Simulation summary

Calculations on AgP2 (space group P21/c) with DFT (r2SCAN) yield a static dielectric constant ε0 of 13.5.

Calculations on CuN2F2 (space group C2/m, #12) with r²SCAN+rVV10 and HSE06 yield a static dielectric constant ε0 of 3.4.

With r²SCAN+rVV10 and HSE06, we obtain for C6H26As2Mn3N8S6 (space group P-1, #2) a static dielectric constant ε0 of 6.5.

Calculations on GaMnBaF7 (space group C2/c, #15) with r²SCAN+U and HSE06 yield a static dielectric constant ε0 of 12.5.

Calculations on MnSe2O5 (space group Pbcn, #60) with r²SCAN+U and HSE06 yield a static dielectric constant ε0 of 9.2.

Calculations on BiCa3O3Cl3 (space group Pnma, #62) with DFT (r2SCAN) yield a static dielectric constant ε0 of 17.2.

Calculations on ZnCuYAs2 (space group P3m1, #156) with DFT (r2SCAN) yield a static dielectric constant ε0 of 26.9.

With r²SCAN+rVV10 and HSE06, we obtain for C2H8Cl2MnN4O2 (space group Iba2, #45) a static dielectric constant ε0 of 6.4.

Calculations on Mg2CdZnSe4 (space group I-42m) with r²SCAN and r²SCAN+rVV10 yield a static dielectric constant ε0 of 8.0.

With DFT (r2SCAN), we obtain for ReTeS (space group F-43m) a static dielectric constant ε0 of 16.0.

With DFT (r2SCAN), we obtain for Ga5As2PS3 (space group Pmm2, #25) a static dielectric constant ε0 of 10.8.

Calculations on erbium borate (space group C2/c, #15) with DFT (r2SCAN) yield a static dielectric constant ε0 of 11.7.

With DFT (r2SCAN), we obtain for ZrYO3 (space group C2, #5) a static dielectric constant ε0 of 23.2.

With r²SCAN+U and HSE06, we obtain for Sn2MnZnO6 (space group R3, #146) a static dielectric constant ε0 of 13.0.

Calculations on SnMn2Se4 (space group Pnma, #62) with r²SCAN+rVV10 and PBEsol+U yield a static dielectric constant ε0 of 16.1.

With r²SCAN+U and HSE06, we obtain for MoYO3 (space group Pnma, #62) a static dielectric constant ε0 of 18.8.

Calculations on ZnRhF6 (space group R-3) with PBEsol+U yield a static dielectric constant ε0 of 7.0.

Calculations on ordered Bi2Te1.5Se1.5 (space group Cm, #8) with r²SCAN and r²SCAN+rVV10 yield a static dielectric constant ε0 of 61.0.

Calculations on Nb2Mg4O9 (space group P-3c1, #165) with DFT (r2SCAN) yield a static dielectric constant ε0 of 13.2. Experimentally, it has a static permittivity of 11 (ceramic, microwave frequency).

Calculations on Ba2PdP2O8 (space group C2/m, #12) with DFT (r2SCAN) yield a static dielectric constant ε0 of 6.8.

Calculations on HfSrSi2O7 (space group C2, #5) with DFT (r2SCAN) yield a static dielectric constant ε0 of 11.1.

With DFT (r2SCAN), we obtain for YTiSbO6 (space group P312) a static dielectric constant ε0 of 20.0.

With r²SCAN and r²SCAN+rVV10, we obtain for Ba5Sb4 (space group Cmce, #64) a static dielectric constant ε0 of 18.5.

With DFT (r2SCAN), we obtain for VCu2AgSe4 (space group P-42m, #111) a static dielectric constant ε0 of 7.6.